WGeSn in C2/m, (100) surface, 17.3 Å film | DFT (PBEsol) | electron work function 4.43 eV